Simulation summary

the gas-phase reaction InMe2(NMe2) → InHMe2 + MeN=CH2 was studied in transition-state theory on ωB97M-V//PBE0-D3(BJ) (remark: not checked against measurements), where its log10 of the high-pressure rate constant in s⁻¹ (200 °C) equals -2.6, its log10 of the high-pressure rate constant in s⁻¹ (300 °C) equals 0.3 and its log10 of the high-pressure rate constant in s⁻¹ (400 °C) equals 2.3.
the gas-phase reaction P(vinyl)3 → PH(vinyl)2 + C2H2 was studied in transition-state theory on ωB97M(2)//PBE0-D3(BJ) (remark: not checked against measurements), where its log10 of the high-pressure rate constant in s⁻¹ (200 °C) equals -19.6, its log10 of the high-pressure rate constant in s⁻¹ (300 °C) equals -13.8 and its log10 of the high-pressure rate constant in s⁻¹ (400 °C) equals -9.8.
the gas-phase reaction Ta(tBu)Cl4 → TaHCl4 + Me2C=CH2 was studied in transition-state theory on r2SCAN-D4//PBE0-D3(BJ) (remark: not checked against measurements; the saddle lies below the separated products), where its log10 of the high-pressure rate constant in s⁻¹ (200 °C) equals 2.5, its log10 of the high-pressure rate constant in s⁻¹ (300 °C) equals 4.3 and its log10 of the high-pressure rate constant in s⁻¹ (400 °C) equals 5.5.
the gas-phase reaction Zr(NMe2)3(OEt) → ZrH(NMe2)3 + MeCHO was studied in transition-state theory on r2SCAN-D4//PBE0-D3(BJ) (remark: not checked against measurements; the saddle lies below the separated products), where its log10 of the high-pressure rate constant in s⁻¹ (200 °C) equals -10.5, its log10 of the high-pressure rate constant in s⁻¹ (300 °C) equals -6.4 and its log10 of the high-pressure rate constant in s⁻¹ (400 °C) equals -3.5.
Within transition-state theory on CCSD(T)//PBE0-D3(BJ), the gas-phase reaction Zr(NHtBu)(NMe2)3 → Zr(NH2)(NMe2)3 + Me2C=CH2 (remark: not checked against measurements) is found to have a log10 of the high-pressure rate constant in s⁻¹ (200 °C) of -18.2, a log10 of the high-pressure rate constant in s⁻¹ (300 °C) of -12.7 and a log10 of the high-pressure rate constant in s⁻¹ (400 °C) of -8.9.
the gas-phase reaction InCl2(StBu) → InCl2(SH) + Me2C=CH2 was studied in transition-state theory on r2SCAN-D4//PBE0-D3(BJ) (remark: not checked against measurements), where its log10 of the high-pressure rate constant in s⁻¹ (200 °C) equals -5.1, its log10 of the high-pressure rate constant in s⁻¹ (300 °C) equals -1.7 and its log10 of the high-pressure rate constant in s⁻¹ (400 °C) equals 0.8.
Within transition-state theory on r2SCAN-D4//PBE0-D3(BJ), the gas-phase reaction PH2(vinyl) → PH + C2H4 (remark: not checked against measurements; the saddle lies below the separated products; the products need a change of spin) is found to have a log10 of the high-pressure rate constant in s⁻¹ (200 °C) of -7.2, a log10 of the high-pressure rate constant in s⁻¹ (300 °C) of -3.6 and a log10 of the high-pressure rate constant in s⁻¹ (400 °C) of -1.0.
the gas-phase reaction BiH2(CF3) → BiH + CHF3 was studied in transition-state theory on ωB97M(2)//PBE0-D3(BJ) (remark: not checked against measurements; the products need a change of spin), where its log10 of the high-pressure rate constant in s⁻¹ (200 °C) equals -5.0, its log10 of the high-pressure rate constant in s⁻¹ (300 °C) equals -1.8 and its log10 of the high-pressure rate constant in s⁻¹ (400 °C) equals 0.5.
the gas-phase reaction MgEt2 → MgHEt + C2H4 was studied in transition-state theory on ωB97M-V//PBE0-D3(BJ) (remark: not checked against measurements), where its log10 of the high-pressure rate constant in s⁻¹ (200 °C) equals -2.7, its log10 of the high-pressure rate constant in s⁻¹ (300 °C) equals 0.0 and its log10 of the high-pressure rate constant in s⁻¹ (400 °C) equals 2.0.
the gas-phase reaction AlH2(OtBu) → AlH2(OH) + Me2C=CH2 was studied in transition-state theory on r2SCAN-D4//PBE0-D3(BJ) (remark: not checked against measurements), where its log10 of the high-pressure rate constant in s⁻¹ (200 °C) equals -11.2, its log10 of the high-pressure rate constant in s⁻¹ (300 °C) equals -6.8 and its log10 of the high-pressure rate constant in s⁻¹ (400 °C) equals -3.7.
Within transition-state theory on CCSD(T)//PBE0-D3(BJ), the gas-phase reaction SiH2Cl2 → SiCl2 + H2 (remark: not checked against measurements) is found to have a log10 of the high-pressure rate constant in s⁻¹ (200 °C) of -20.6, a log10 of the high-pressure rate constant in s⁻¹ (300 °C) of -14.6 and a log10 of the high-pressure rate constant in s⁻¹ (400 °C) of -10.4.
Within transition-state theory on r2SCAN-D4//PBE0-D3(BJ), the gas-phase reaction SnH3(OtBu) → SnH3(OH) + Me2C=CH2 (remark: not checked against measurements) is found to have a log10 of the high-pressure rate constant in s⁻¹ (200 °C) of -10.3, a log10 of the high-pressure rate constant in s⁻¹ (300 °C) of -6.1 and a log10 of the high-pressure rate constant in s⁻¹ (400 °C) of -3.1.